Simulation summary

formula; symmetry; theory; result
Bi2IrTi6; P-62m; r²SCAN; "Bader volume averaged over Ti sites 13.1 Å3; Bader volume averaged over Ir sites 29.0 Å3; Bader volume averaged over Bi sites 31.8 Å3"
CaMgGa3; I-4m2; r²SCAN; "Bader volume averaged over Ca sites 15.1 Å3; Bader volume averaged over Mg sites 6.8 Å3; Bader volume averaged over Ga sites 27.1 Å3"
Cd4Te3O11(TeO3); P-1; r²SCAN; "Bader volume averaged over Cd sites 14.3 Å3; Bader volume averaged over Te sites 13.3 Å3; Bader volume averaged over O sites 13.4 Å3"
In2Cu2PtNiZr2; P-4m2; r²SCAN; "Bader volume averaged over Zr sites 13.8 Å3; Bader volume averaged over Ni sites 16.3 Å3; Bader volume averaged over Pt sites 22.9 Å3; Bader volume averaged over Cu sites 14.9 Å3; Bader volume averaged over In sites 17.8 Å3"
VCa3Cl8; R-3m; r²SCAN+U+rVV10; "Bader volume averaged over Ca sites 13.1 Å3; Bader volume averaged over V sites 11.9 Å3; Bader volume averaged over Cl sites 32.2 Å3"
Ga4Ni5Sr2; Fmmm; r²SCAN; "Bader volume averaged over Sr sites 18.2 Å3; Bader volume averaged over Ni sites 16.7 Å3; Bader volume averaged over Ga sites 17.0 Å3"
Zn3CuSr2; Fmmm; r²SCAN; "Bader volume averaged over Sr sites 20.8 Å3; Bader volume averaged over Cu sites 25.5 Å3; Bader volume averaged over Zn sites 26.6 Å3"
Ga4Pt3MnSr2; P-4m2; r²SCAN; "Bader volume averaged over Sr sites 17.9 Å3; Bader volume averaged over Mn sites 15.7 Å3; Bader volume averaged over Pt sites 27.1 Å3; Bader volume averaged over Ga sites 16.5 Å3"
FeScAs2O8; I-4m2; r²SCAN+U; "Bader volume averaged over Fe sites 7.7 Å3; Bader volume averaged over Sc sites 8.1 Å3; Bader volume averaged over As sites 7.6 Å3; Bader volume averaged over O sites 12.9 Å3"
Ga3Y2Si; Pmm2; r²SCAN; "Bader volume averaged over Y sites 16.6 Å3; Bader volume averaged over Ga sites 21.6 Å3; Bader volume averaged over Si sites 23.2 Å3"
Sn4Mg4Sr3; Immm; r²SCAN; "Bader volume averaged over Sr sites 21.4 Å3; Bader volume averaged over Mg sites 8.8 Å3; Bader volume averaged over Sn sites 53.2 Å3"
SbO5As; P2_12_12_1; r²SCAN; "Bader volume averaged over Sb sites 8.7 Å3; Bader volume averaged over As sites 7.5 Å3; Bader volume averaged over O sites 15.3 Å3"
Pd4CuIn; C2/m; r²SCAN; "Bader volume averaged over Pd sites 16.1 Å3; Bader volume averaged over Cu sites 11.9 Å3; Bader volume averaged over In sites 14.4 Å3"
WRb2ClF6; P1; r²SCAN+U; "Bader volume averaged over Rb sites 27.1 Å3; Bader volume averaged over W sites 9.6 Å3; Bader volume averaged over Cl sites 37.2 Å3; Bader volume averaged over F sites 16.5 Å3"
SrRhB2O6; R-3; r²SCAN; "Bader volume averaged over Sr sites 16.7 Å3; Bader volume averaged over Rh sites 10.8 Å3; Bader volume averaged over B sites 1.6 Å3; Bader volume averaged over O sites 13.8 Å3"
Y3As2Te; P-3m1; r²SCAN+rVV10; "Bader volume averaged over Y sites 16.0 Å3; Bader volume averaged over As sites 33.7 Å3; Bader volume averaged over Te sites 40.0 Å3"
RbSrB3H12; Pna2_1; r²SCAN; "Bader volume averaged over Rb sites 30.1 Å3; Bader volume averaged over Sr sites 18.1 Å3; Bader volume averaged over B sites 3.8 Å3; Bader volume averaged over H sites 10.9 Å3"
ZnAu4Cu4; I4/mmm; r²SCAN; "Bader volume averaged over Cu sites 11.5 Å3; Bader volume averaged over Au sites 18.3 Å3; Bader volume averaged over Zn sites 11.2 Å3"
YKFr2I6; Fm-3m; r²SCAN+rVV10; "Bader volume averaged over Fr sites 51.9 Å3; Bader volume averaged over K sites 19.9 Å3; Bader volume averaged over Y sites 15.5 Å3; Bader volume averaged over I sites 57.5 Å3"
Al6Ga2Co; Immm; r²SCAN; "Bader volume averaged over Co sites 33.4 Å3; Bader volume averaged over Ga sites 30.7 Å3; Bader volume averaged over Al sites 9.6 Å3"
Ti4WC5; R-3m; r²SCAN; "Bader volume averaged over Ti sites 7.8 Å3; Bader volume averaged over W sites 11.1 Å3; Bader volume averaged over C sites 11.9 Å3"
RbNpH2Br8; P-1; r²SCAN+rVV10; "Bader volume averaged over Rb sites 29.6 Å3; Bader volume averaged over Np sites 18.3 Å3; Bader volume averaged over H sites 5.5 Å3; Bader volume averaged over Br sites 39.0 Å3"
Al4Ga4Mg5; I4/m; r²SCAN; "Bader volume averaged over Mg sites 7.7 Å3; Bader volume averaged over Ga sites 36.2 Å3; Bader volume averaged over Al sites 15.0 Å3"
Zn3Pd4Ti; Pmma; r²SCAN; "Bader volume averaged over Ti sites 9.6 Å3; Bader volume averaged over Pd sites 17.5 Å3; Bader volume averaged over Zn sites 11.7 Å3"